Simulation summary

oxygen-vacancy–fluorine complex near the interface of an amorphous Al2O3 film on amorphous InGaZn4O7, 0.2 Å into the amorphous InGaZn4O7 from interface 2
functional: DFT-r2SCAN
remark: one site in one model; includes a wider rearrangement of the stack; not checked against measurements
binding energy (positive if bound) relative to a free F atom (charge +1 before and after): 6.39 eV

Al-doped SiGe (F-43m, 2.2×10²⁰ cm⁻³, 0.926% of Si sites substituted), ordered alloy, periodic array of neutral dopants, at the undoped r2SCAN lattice, no spin-orbit coupling
functional: TASK on r2SCAN geometries
remark: not checked against measurements
energy of the conduction valley at L relative to the band edge (undoped host): 0.541 eV
change on doping in the energy of the conduction valley at L relative to the band edge: 0.004 eV

diamond cubic elemental silicon (Fd-3m), complex formed by Zn on a lattice site and a Cu interstitial defect, charge 0, spin 1/2, about Cs symmetry, nucleus: Si with 4 Si at 2.35 to 2.36 Å, 3.81 Å from the atom with the most spin, mean of 2 alike
functional: PBEsol on HSE06 geometries
net spin on the atom (in its Voronoi cell): 0.014 electrons

Al4Ca (I4/mmm), 0.2 at.% excess Ca
functional: RPBE + dilute-defect thermodynamics
remark: the same calculation in r2SCAN missed its lab check on diffusion in compounds; a lower path may exist
effective activation energy at 300 °C of diffusion by the Ca interstitial, formation plus migration (along c): 3.40 eV

gas-phase electron-impact dissociative ionization Te(CF3) + e⁻ → Te⁺ + CF3 + 2e⁻
functional: B2GP-PLYP-D3(BJ)//ωB97X-D3(BJ)
remark: not checked against measurements
thermochemical threshold energy at 0 K: 10.96 eV

Al3N4Y (Cm), substitutional Cr impurity at the Y site, an ordered alloy, in the growth that favours it most, with chemical potentials relative to the elements of 0 eV for Cr and -2.17 eV for Y
functional: r2SCAN with HSE06 band edges
remark: the host itself is unstable; the chemical potentials are unsure; not checked against measurements
formation energy with Fermi level at valence band top (charge +2): -4.32 eV
formation energy with Fermi level at valence band top (charge +1): -3.29 eV
formation energy with Fermi level at valence band top (charge 0): -0.74 eV
formation energy with Fermi level at valence band top (charge -1): 2.67 eV
formation energy with Fermi level at valence band top (charge -2): 7.02 eV
formation energy with Fermi level in mid gap: -1.44 eV

the gas-phase reaction AlCl2(NHtBu) → AlCl2(NH2) + Me2C=CH2
functional: ωB97M(2)//PBE0-D3(BJ)
remark: not checked against measurements
reaction enthalpy at 298 K: 61.6 kJ/mol

gas-phase dissociative ionization e⁻ + AcOEt → CH3C(O)OCH2⁺ + CH3 + 2 e⁻, parent molecule: ethyl acetate
functional: B2GP-PLYP-D3(BJ)//ωB97X-D3(BJ)
remark: this method's mean absolute error is over its lab check's limit
thermochemical threshold energy at 0 K: 10.81 eV

Ru(0001) (clean surface), surface Ru atom (bonded to 9 Ru, and to Cl of the adsorbate; level with the adsorbate-free surface's top heavy atom; one of 4 alike) beside reacted SiCl4 (split into Cl3Si (on Ru) and Cl (on Ru)), coverage 0.99 per nm²
functional: PBEsol ΔSCF on r2SCAN+rVV10 geometries
remark: its lab check passed, but had no case like this; other products may be lower
core-level Ru 3d5/2 binding energy (from the Fermi level, calibrated to one measured line): 279.78 eV
core-level Ru 3d5/2 binding-energy shift (relative to the substrate's own line): -0.21 eV

oxygen vacancy in amorphous indium–gallium–zinc oxide (In:Ga:Zn atomic ratio 4:2:3), 168-atom sample no. 3
functional: HSE06 (relaxed in HSE06) + transition-state theory with r2SCAN prefactors
remark: a learned potential made the glass; not checked against measurements; corrected for the glass's own relaxation
log10 of the defect's diffusivity in cm²/s (charge +2, at 100 °C): -22.8
log10 of the defect's diffusivity in cm²/s (charge +2, at 200 °C): -18.0
log10 of the defect's diffusivity in cm²/s (charge +2, at 300 °C): -14.8
log10 of the defect's diffusivity in cm²/s (charge +2, at 400 °C): -12.6

amorphous SiO2 with 4.1 OH per 100 Å² of surface, HfI4 adsorbed on a full inhibitor layer of (dimethylamino)trimethylsilane (bound by SiMe3(NMe2) + H* → SiC3H9* + C2H7N; 2.8 per nm²), 1.45 nm² cell
functional: transition-state theory on optB88-vdW//r2SCAN+rVV10
remark: not checked against measurements; one patch of a glass that a learned potential made; the slab has a lower form; with estimated vibrations
log10 of the rate constant of molecular desorption in s⁻¹ (150 °C): 11.6
log10 of the rate constant of molecular desorption in s⁻¹ (250 °C): 12.8

gas-phase protolysis Ir(EtCp)(chd) + HCl → Ir(chd)Cl + EtCpH, EtCpH: 1-ethylcyclopentadiene, chd: 1,3-cyclohexadiene
functional: PW6B95-D3(BJ)//ωB97X-D3(BJ)
remark: the same calculation in ωB97M-V missed its lab check on activation energies
activation enthalpy at 298 K (from separated reactants, singlet path): 107.5 kJ/mol

gas-phase reaction CuCp(PEt3) → CuCp + PEt3
functional: a collision-limit estimate on r2SCAN-D4//PBE0-D3(BJ)
remark: not checked against measurements
log10 of an upper bound on the high-pressure rate constant in s⁻¹ (200 °C): -11.4
log10 of an upper bound on the high-pressure rate constant in s⁻¹ (300 °C): -6.2
log10 of an upper bound on the high-pressure rate constant in s⁻¹ (400 °C): -2.6

pristine α-Al2O3(0001), F atom (in F4W; bonded to W; one of 3 alike) of reacted WF6 (split into F4W (on Al and O) and 2 × F (on Al)), coverage 0.73 per nm²
functional: r2SCAN on r2SCAN+rVV10 geometries
remark: other products may be lower
Bader charge of F (ground state): -0.55 e
range of the initial-state F 1s shifts over the like atoms (highest less lowest): 0.35 eV

defect-free O site near the all-amorphous interface of HfO2 on InGaZnO4, 2.0 Å into the amorphous InGaZnO4 from interface 2, total charge +1, reaction: O-H → H on another O, sought towards the channel's middle
functional: r2SCAN + harmonic transition-state theory
remark: one path at one site in one model; may include a change elsewhere in the stack; more than one step, with one saddle converged; only H's modes are counted; no tunnelling; not checked against measurements
kinetic isotope effect on the forward rate, hydrogen over deuterium (at 125 °C): 2.5
kinetic isotope effect on the forward rate, hydrogen over deuterium (at 400 °C): 1.8
kinetic isotope effect on the reverse rate, hydrogen over deuterium (at 125 °C): 3.4
kinetic isotope effect on the reverse rate, hydrogen over deuterium (at 400 °C): 2.2

bare NiAl(110), C atom (in a molecule with no bond to the surface; bonded to 2 H and 2 C; one of 2 alike) of intact adsorbed Ru(EtCp)2, coverage 1.08 per nm²
functional: r2SCAN ΔSCF on r2SCAN+rVV10 geometries
remark: its lab check passed, but had no case like this; the hole is probably overscreened in this small cell
core-level C 1s binding energy (from the Fermi level, calibrated to one measured line): 285.23 eV